crystal	symmetry	method	bulk modulus [GPa]
CdHg$_{4}$S$_{5}$	I$\bar{4}$, #82	r2SCAN	59